Computed values

compound, space group, functional, ΔH_f [eV per atom]
Rb4Cl3F, Pm-3m, PBEsol, -2.10